Compound, Case, Method, Remark, log10 of the pseudo-first-order rate constant (s⁻¹) for reaction of a free site with the gas at 1 Torr and 100 °C, log10 of the pseudo-first-order rate constant (s⁻¹) for reaction of a free site with the gas at 1 Torr and 200 °C, log10 of the pseudo-first-order rate constant (s⁻¹) for reaction of a free site with the gas at 1 Torr and 300 °C, log10 of the pseudo-first-order rate constant (s⁻¹) for reaction of a free site with the gas at 1 Torr and 400 °C
"SiO₂(101) (α-cristobalite, 4.9 single silanols/nm²)", "reaction O-H* + ZrBr4 → O-ZrBr3* + HBr (first ligand exchange), cell area 1.63 nm²", transition-state theory on RPBE//r²SCAN+rVV10, r2SCAN+rVV10 missed its lab check on barriers, -12.7, -10.2, -8.5, -7.3